r2SCAN meta-GGA predicts that Li2AgAsS4 (#121) (+4.5% biaxial strain in the (100) plane) has a ΔE vs. the undeformed cell of 10.36 meV atom⁻¹ and a mean in-plane stress σ_∥ (positive = tensile) of 1.753 GPa. r2SCAN+SOC predicts that Ba2ScO3F (#129) (-0.8% uniaxial strain along [001]) has a ΔE vs. the undeformed cell of 0.346 meV atom⁻¹ and a longitudinal stress in uniaxial tension (+) or compression (−) of -0.845 GPa. DFT-LDA gives Mg5S3Se2 (#8) (-1.2% biaxial strain in the (001) plane) a ΔE vs. the undeformed cell of 1.343 meV atom⁻¹ and a mean in-plane stress σ_∥ (positive = tensile) of -0.765 GPa. r2SCAN meta-GGA gives thortveitite-type Sc2Ge2O7 (C2/m) (+1.5% biaxial strain in the (100) plane) a ΔE vs. the undeformed cell of 3.532 meV atom⁻¹ and a mean in-plane stress σ_∥ (positive = tensile) of 3.017 GPa. SevenNet-l3i5 (machine-learned potential) predicts that CaHOF (#160) (+1.6% biaxial strain in the (0001) plane, other dimensions held) has a ΔE vs. the undeformed cell of 2.868 meV atom⁻¹ and a mean in-plane stress σ_∥ (positive = tensile) of 1.996 GPa. GGA-PBEsol gives CsZnTlF4 (#107) (+1% uniaxial strain along [001]) a ΔE vs. the undeformed cell of 0.014 meV atom⁻¹ and a longitudinal stress in uniaxial tension (+) or compression (−) of 0.323 GPa. r2SCAN+rVV10 predicts that SrLaAuSTe2 (#63) (-1.6% biaxial strain in the (001) plane) has a ΔE vs. the undeformed cell of 4.607 meV atom⁻¹ and a mean in-plane stress σ_∥ (positive = tensile) of -1.642 GPa. GGA-PBEsol gives chalcopyrite cadmium silicon diarsenide (#122) (+4.5% shear strain between [110] and [001]) a ΔE vs. the undeformed cell of 6.572 meV atom⁻¹ and a shear component of the stress tensor of 1.974 GPa. SevenNet-0+D3(BJ) (machine-learned potential) gives In2GaAsSb2 (#156) (-0.75% biaxial strain in the (0001) plane) a ΔE vs. the undeformed cell of 0.685 meV atom⁻¹ and a mean in-plane stress σ_∥ (positive = tensile) of -0.484 GPa. AM05 gives B2Al4P5As (#156) (+0.75% biaxial strain in the (0001) plane) a ΔE vs. the undeformed cell of 1.140 meV atom⁻¹ and a mean in-plane stress σ_∥ (positive = tensile) of 1.366 GPa. r2SCAN meta-GGA predicts that GeSi5 (#44) (-0.75% uniaxial strain along [010]) has a ΔE vs. the undeformed cell of 0.631 meV atom⁻¹ and a longitudinal stress in uniaxial tension (+) or compression (−) of -1.282 GPa. GGA-PBEsol gives LuMoO4Cl (P-1) (-1% biaxial strain in the (001) plane) a ΔE vs. the undeformed cell of 1.564 meV atom⁻¹ and a mean in-plane stress σ_∥ (positive = tensile) of -1.505 GPa. r2SCAN+D3(BJ) gives HfTiS4 (P-3m1) (+3.6% biaxial strain in the (0001) plane) a ΔE vs. the undeformed cell of 27.25 meV atom⁻¹ and a mean in-plane stress σ_∥ (positive = tensile) of 5.699 GPa. GGA-PBEsol predicts that GaAl3Sb3As (Pmm2) (+1.5% biaxial strain in the (100) plane, other dimensions held) has a ΔE vs. the undeformed cell of 5.157 meV atom⁻¹ and a mean in-plane stress σ_∥ (positive = tensile) of 1.947 GPa. PET-OMat-S (machine-learned potential) predicts that CsKNa2Te2 (P4mm) (-1.2% biaxial strain in the (110) plane) has a ΔE vs. the undeformed cell of 1.067 meV atom⁻¹ and a mean in-plane stress σ_∥ (positive = tensile) of -0.370 GPa. MACE-MPA-0+D3(BJ) (machine-learned potential) gives Ca3MgO4 (#65) (+0.8% uniaxial strain along [001]) a ΔE vs. the undeformed cell of 0.478 meV atom⁻¹ and a longitudinal stress in uniaxial tension (+) or compression (−) of 1.498 GPa. r2SCAN meta-GGA predicts that Sr6ZrO8 (#225) (+4.5% uniaxial strain along [111]) has a ΔE vs. the undeformed cell of 15.60 meV atom⁻¹ and a longitudinal stress in uniaxial tension (+) or compression (−) of 6.492 GPa. DFT-LDA gives MgCdZn2TeSe3 (#8) (+2.25% shear strain between [010] and [001]) a ΔE vs. the undeformed cell of 0.887 meV atom⁻¹ and a shear component of the stress tensor of 0.510 GPa. r2SCAN meta-GGA gives RbLiCd3O4 (Cm) (+1% uniaxial strain along [010]) a ΔE vs. the undeformed cell of 0.339 meV atom⁻¹ and a longitudinal stress in uniaxial tension (+) or compression (−) of 0.698 GPa. r2SCAN meta-GGA predicts that In4As2NP (#8) (+3% uniaxial strain along [001], other dimensions held) has a ΔE vs. the undeformed cell of 7.175 meV atom⁻¹ and a longitudinal stress in uniaxial tension (+) or compression (−) of 3.139 GPa. GGA-PBEsol predicts that Ag2Ga2S3Te (#5) (+3% biaxial strain in the (001) plane, other dimensions held) has a ΔE vs. the undeformed cell of 16.33 meV atom⁻¹ and a mean in-plane stress σ_∥ (positive = tensile) of 3.588 GPa. r2SCAN meta-GGA gives elemental silicon-III (+3.6% shear strain between [001] and [110]) a ΔE vs. the undeformed cell of 5.444 meV atom⁻¹ and a shear component of the stress tensor of 2.671 GPa. r2SCAN meta-GGA predicts that stannite copper zinc tin selenide (-2% biaxial strain in the (110) plane) has a ΔE vs. the undeformed cell of 6.712 meV atom⁻¹ and a mean in-plane stress σ_∥ (positive = tensile) of -2.368 GPa. bond-order (force field) predicts that Cd5Se3Te2 (#44) (-0.8% biaxial strain in the (010) plane) has a ΔE vs. the undeformed cell of 0.847 meV atom⁻¹ and a mean in-plane stress σ_∥ (positive = tensile) of -0.563 GPa.